DFT results

| Crystal | Symmetry | Method | Result |
|---|---|---|---|
| WMoRhAg | #47 | GGA-PBEsol | volume per atom 15.0 Å3/atom |
| Zr$_4$GaN$_2$S | #187 | LDA | formation energy from the elements -1.87 eV/atom |
| Hf2ZrTiO8 | I-42m | HSE06 | computed band-gap energy 5.19 eV |
| Ge$_2$TeS$_2$ | #9 | N12 | volume per atom 35.6 Å3/atom |